crystal & space group & functional & remark & energy of mixing from InSb and AlSb in the F-43m structure [meV/atom] \\
\hline
cubic InAl3Sb4 & P-43m, cubic & WC & doubtful: it includes the strain energy of another functional's geometry & 5.912 \\